Calculated properties

According to r2SCAN+rVV10, the etch step (*Ge)2(*GeH)Ge(SH) + H2O(g) + H2O(g) → (*Ge)(*GeH)Ge(OH)(SH) + *GeH + H2O(g) (H2O breaking the Ge-Ge back bond, with a second H2O as the proton's relay) on Ge(100)-(2×1):H,SH in which every dimer carries one SH and one H and every SH sits on the same side of the row (the site Ge atom begins bonded to S at 2.26 Å and to Ge at 2.45, 2.46, 2.50 Å, 1.28 nm² lateral cell) has a d(Ge–O) of the new bond in the product of 1.80 Å and a d(Ge–H) of the new bond in the product of 1.53 Å.